Computed values

Hf3Fe2In [P4/mmm] was studied in r2SCAN meta-GGA, where its resistivity times mean free path along worst axis equals 22.5 ×10⁻¹⁶ Ω m² and its spin polarisation of current equals 50 %.
ScFeB2 [Pnma] was studied in r2SCAN meta-GGA, where its resistivity times mean free path along worst axis equals 67.7 ×10⁻¹⁶ Ω m² and its spin polarisation of current equals 20 %.
Within r2SCAN meta-GGA, La11Ni4Sn6 [C2/m] is found to have a resistivity times mean free path along worst axis of 162 ×10⁻¹⁶ Ω m².
Within r2SCAN meta-GGA, Y2Ag5Zn5 [Pmmm] is found to have a resistivity times mean free path along worst axis of 14.8 ×10⁻¹⁶ Ω m².